LuNbO4 in Cmcm / r²SCAN / electron effective mass: 0.94 electron masses
ZrCdAg2Se2Te2 in Fmm2, orthorhombic / HSE (remark: doubtful) / electron effective mass: 0.51 electron masses
BaMoO4 in Cmcm / GGA-PBEsol / electron effective mass: 1.39 electron masses
Ag3Na2Br5 in C2/m, monoclinic / GGA-PBEsol / electron effective mass: 0.23 electron masses
barium hafnium sulfide in R-3c, rhombohedral / vdW-DF-C09 / electron effective mass: 0.29 electron masses
ScBiV2O8 in I-4m2 / HLE17 / electron effective mass: 1.61 electron masses
BiSb3Si2O10 in P1, triclinic / GGA-PBEsol / electron effective mass: 0.40 electron masses
SrRbAs in P4/nmm, tetragonal / HLE17 / electron effective mass: 0.28 electron masses
CsRb4H5 in R-3m, rhombohedral / TM / electron effective mass: 0.56 electron masses
Cu2MgGeSe4 in I-42m / r²SCAN / electron effective mass: 0.09 electron masses
CsNaGe2H6 in Pm / r²SCAN / electron effective mass: 0.53 electron masses
ZnHg2CdS4 in R3m, rhombohedral / r2SCAN+rVV10 / electron effective mass: 0.08 electron masses
LuBiO2I2 in P4mm / rVV10 / electron effective mass: 0.24 electron masses
CaSr3BaO5 in Cm, monoclinic / GGA-PBEsol (remark: doubtful) / electron effective mass: 0.52 electron masses
Cd4BeMgSe2Te4 in C2, monoclinic / optB88-vdW / electron effective mass: 0.10 electron masses
Zn2Pb2MgS5 in R3m, rhombohedral / optB86b-vdW / electron effective mass: 0.25 electron masses
MgRb2I4 in I4/mmm, tetragonal / DFT-LDA / electron effective mass: 0.40 electron masses
Ge2Sc2S2Te3 in R3m, rhombohedral / OFR2 / electron effective mass: 0.76 electron masses
NaLi7O4 in Imm2 / DFT-LDA / electron effective mass: 0.52 electron masses
CaTlSbBr3Cl3 in P1 / DFT-LDA / electron effective mass: 1.15 electron masses
SnK2TeO6 in R3, rhombohedral / TASK / electron effective mass: 0.67 electron masses
Hg2Be2STe3 in Pmm2, orthorhombic / EV93 / electron effective mass: 0.11 electron masses
HfAlScMgN4 in P2/m, monoclinic / SCAN / electron effective mass: 0.34 electron masses
HfLi2Rb2Se4 in C222, orthorhombic / GGA-PBEsol (remark: doubtful: two programs disagree under PBEsol) / electron effective mass: 0.97 electron masses